Calculated properties

formula & space group & system & measured & functional & remark & result \\
\hline
CsZr$_{16}$Se$_{18}$ & Pmm2 & - & - & r2SCAN & - & mass per unit volume 6.44 g/cm³; decomposition energy ΔE$_d$ (compound minus competing phases) 22 meV/atom; cohesive energy per atom 5.47 eV/atom; density of states at the Fermi level 0.16 per eV per atom \\
BaPtAl & P213 & - & - & r2SCAN & - & volume per atom 27.3 Å3/atom \\
Zr$_8$O$_2$N$_3$ & C2/m & (221) surface plane & - & r2SCAN & - & electron work function 3.63 eV \\
CuGaGeTe$_4$ & I-4 & - & - & r2SCAN+rVV10 & - & bulk elastic modulus 37 GPa \\
GaAl$_2$P$_3$ & Cc & - & - & r2SCAN & - & mass per unit volume 2.93 g/cm³; decomposition energy ΔE$_d$ (compound minus competing phases) 3 meV/atom; cohesive energy per atom 4.03 eV/atom \\
GaAl$_{12}$ & R-3 & - & - & r2SCAN & - & bulk elastic modulus 90 GPa \\
ArHgXe34 & P-6m2 & (0001) surface & - & r2SCAN+rVV10 & - & E$_{surf}$ 0.06 J/m² \\
RaB$_2$O$_4$ & Pnnm & - & - & r2SCAN+rVV10 & - & bulk elastic modulus 88 GPa \\
magnesium silicon diphosphide (MgSiP$_2$) & Pna2$_1$ & interstitial H atom ($\mathrm{H_{i}}$) & - & the study of a defect (r2SCAN+rVV10, against HSE06's band edges) & - & E$_f$(defect) at E$_F$ = (E$_V$ + E$_C$)/2 for the most favorable chemical potentials 1.47 eV \\
Ba$_2$MgIr$_2$ & Immm & - & - & r2SCAN+rVV10 & the magnetic order is undecided & largest site-resolved magnetic moment 0.19 μ_B; magnetisation μ$_{0M}$ 0.00 T; absolute DOS spin polarization at E$_F$ 0.00 %; energy of the lowest non-ferromagnetic order relative to the ferromagnetic state -1.2 meV per magnetic atom \\
CsLaMgTe2S & Cmc21 & Li atom occupying a Mg lattice site (Li_Mg) & - & r2SCAN, against HSE06's band edges & - & E$_A$ − E$_V$ 0.80 eV; depth of the deepest CTL from the closest band edge 0.80 eV; peak position of the acceptor luminescence band 1.48 eV; classical capture barrier 0.84 eV \\
Hf12Be4PbSi8Te4 & C2/m & - & - & r2SCAN+rVV10 & - & magnetization M 0.00 μB per atom \\
Mg2Sb3I & C2/c & - & - & r2SCAN+rVV10 & - & volume per atom 33.1 Å3/atom \\
Li4ZrO4 & Cmcm & - & Li4ZrO4 (monoclinic, Cc): density 3.86 g/cm³ & r2SCAN & - & mass per unit volume 3.19 g/cm³; decomposition energy ΔE$_d$ (compound minus competing phases) 58 meV/atom; cohesive energy per atom 5.18 eV/atom \\
NaTiTa$_2$N$_4$ & R-3m & - & - & r2SCAN & - & volume per atom 11.0 Å3/atom \\
MgCoGaO$_4$ & Imma & - & - & r2SCAN & - & formation enthalpy -2.10 eV/atom \\
HfTaC$_2$ & I4$_1$/amd & dilute Cu dopant & - & r2SCAN & - & copper heat of solution 2.93 eV; Cu solution enthalpy at saturation 2.93 eV; ΔV$_{rel}$(Cu) 8.7 Å³; solution enthalpy difference (at saturation minus from the element) 0.00 eV \\
AgCu$_2$TaTe$_4$ & P-42m & (100) surface plane & - & r2SCAN & - & E$_{surf}$ 0.37 J/m² \\
InReO$_4$ & I4$_1$/a & - & - & r2SCAN & - & weighted surface energy of the Wulff shape 0.11 J/m²; flatness of the Wulff construction 1; elongation of the Wulff shape 1.05; sphericity of the equilibrium crystal shape 0.93; energy of formation for a particle 5 nanometres in size -1.563 eV/atom \\
AgRu(SO$_4$)$_2$ & C2/m & (10-1) surface plane & - & r2SCAN & - & E$_{surf}$ 0.46 J/m² \\
Rb$_2$MgZn$_2$Si$_2$H$_{10}$ & P-1 & - & - & r2SCAN & - & magnetization M 0.00 μB per atom \\
lead aluminate (PbAl$_2$O$_4$) & Ama2 & - & - & HSE06 & - & calculated energy band gap 5.27 eV \\
Be$_2$InPN$_4$ & I-42m & - & - & HSE06 & - & calculated E$_g$^dir 4.57 eV; calculated band-gap energy (incl. SOC) 4.09 eV \\
CoNbO$_4$ & I4$_1$md & (310) surface plane, without spin polarization & - & r2SCAN & may be polar & E$_{surf}$ 1.38 J/m² \\
LiVF$_6$ & R3 & - & - & r2SCAN+U+rVV10 & - & bulk elastic modulus 19 GPa \\
BiAsO$_3$ & I4$_1$md & - & - & r2SCAN & - & modulus of rigidity 14 GPa; Young modulus 35 GPa \\
Sr$_5$Ca$_2$Mg$_4$O$_5$N$_4$ & R3m & - & - & r2SCAN & - & volume per atom 15.1 Å3/atom \\
Cu$_{11}$Cd$_6$Sn$_5$RuSiTe$_{18}$Se$_6$ & P1 & - & - & r2SCAN+rVV10 & - & calculated energy band gap 0.11 eV \\
NiMn$_3$Mo$_2$N$_6$ & R-3m & neutral missing N atom ($\mathrm{v_{N}}$), nitrogen chemical potential at its upper limit & - & r2SCAN & - & defect formation enthalpy ΔH$_f$ 0.89 eV \\
GdSn$_3$ & Pm-3m & (221) surface plane & - & r2SCAN & - & electron work function 3.86 eV \\
triboron silicide (SiB$_3$) & Imma & - & - & r2SCAN & - & magnetization M 0.00 μB per atom \\
BaPdSe & P213 & neutral Se vacancy, Se-rich & - & r2SCAN & - & defect formation enthalpy ΔH$_f$ 2.85 eV \\